We ran vdW-DF2 on Zn substituting for In (site 1 of 5) in Cu11In9 (P2/m) (1 in 18) (remark: doubtful: it includes the strain energy of another functional's geometry) and found that its substitution energy is -0.43 eV.
When I_S (site 3 of 7) in TaW3S7Te (P1, no. 1) (site fraction 1/14) is calculated with r2SCAN+D3(BJ), the substitution energy is 0.94 eV.
We ran DFT-PBEsol on In_Cu in L12 AuCu3 (site fraction 1/24) and found that its substitution energy is 0.12 eV.
When S_O (next to 3 Ca and 3 Mg) in Ca2MgO3 (P-3m1, no. 164) (site fraction 1/12) is calculated with r2SCAN+rVV10, the substitution energy is 3.42 eV.
We ran hybrid DFT (HSE06) on Te_P in ZrIrP (Pnma, no. 62) (site fraction 1/8) and found that its substitution energy is 2.89 eV.
When O_N (site 3 of 5) in Hf3Zr3CN5 (Pmm2, no. 25) (site fraction 1/10) is calculated with DFT-PBEsol, the substitution energy is -1.48 eV.
We ran MACE-MPA-0 (machine-learned potential) on In substituting for Ge in Ta6AlGe (Pm-3) (1 in 4) and found that its substitution energy is 1.51 eV.
When Ga substituting for Co (6-fold site) in Zr4Co7Ge6 (Im-3m) (1 in 14) is calculated with DFT-PBEsol, the substitution energy is 2.25 eV.
When Sn_Bi in Cu2BiO4 (C2/c, no. 15) (site fraction 1/4) is calculated with SevenNet-0 (machine-learned potential), the substitution energy is -0.69 eV.
When Ga substituting for Al in Ag2CuAl (P4mm) (1 in 8) is calculated with PET-OMAD-S (machine-learned potential) (remark: doubtful: it relaxed to a cell whose proportions differ from the given one's by over 8%), the substitution energy is 0.29 eV.
We ran DFT (LDA) on Ge substituting for Sb in Ti2SbS (R3m) (1 in 16) (remark: doubtful: it includes the strain energy of another functional's geometry) and found that its substitution energy is 0.05 eV.
When C_N (next to 4 In) in In4GaN5 (I-4, no. 82) (site fraction 1/15) is calculated with SCAN+rVV10 (remark: doubtful: it includes the strain energy of another functional's geometry), the substitution energy is 3.44 eV.